Q: What does transition-state theory on HSE06-D3(BJ)//r2SCAN+rVV10 give for (cyclopentadienyl)tris(dimethylamido)hafnium adsorbed on a full inhibitor layer of trimethoxy(phenyl)silane (bound by SiPh(OMe)3 + H* → SiC8H11O2* + CH4O; 2.5 per nm²) on amorphous HfO2 with 6.7 OH per nm² (1.19 nm² cell) (remark: not checked against measurements; one patch of a glass that a learned potential made; with estimated vibrations)?
A: The Arrhenius activation energy of molecular desorption (250 °C) is 0.73 eV, the log10 of the rate constant of molecular desorption in s⁻¹ (150 °C) is 10.4 and the log10 of the rate constant of molecular desorption in s⁻¹ (250 °C) is 12.1.

Task: estimate the optB88-vdW//r2SCAN+rVV10 result for the reaction Ru(tmm)(CO)3 → Ru(tmm)(CO)2* + CO* (Ru(tmm)(CO)3 = tricarbonyl(trimethylenemethane)ruthenium) at a full inhibitor layer of isopropanol (bound by iPrOH → C3H7O* + ½ H2; 5.0 per nm²), less one molecule per cell, on clean (100) surface of TiN (simulation cell cross-section 1.78 nm²) (remark: not checked against measurements; from a constrained structure, not a true saddle; its electronic state is in doubt; the top may be a constrained point on the way into the layer).
Answer: activation barrier (from the adsorbed state) 1.42 eV